Computed values

Calculations on trigonal Cd3Mg3S5Te [#156] with HSE06 yield a computed bandgap energy of 1.07 eV.
With WC, we obtain for PMCA Cu2ZnSnS4 a computed bandgap energy of 0.00 eV.